Computed values

Na5Mg (P-62m, No. 189)
functional: PET-OMAD-S (machine-learned potential)
transverse wave speed c_T in a polycrystalline solid: 1.853 km s⁻¹
Debye temperature derived from elastic moduli: 192.8 K

cubic potassium zinc trifluoride
functional: DFT (PBEsol)
remark: doubtful
hole effective mass m_h* harmonically averaged over directions: 1.084 m_0